Calculated properties

r2SCAN meta-GGA run on Y3RhCu2 in P4/mmm, #123 finished: average net Bader charge per Y atom = 1.55 e, average net Bader charge per Rh atom = -1.79 e, average net Bader charge per Cu atom = -1.44 e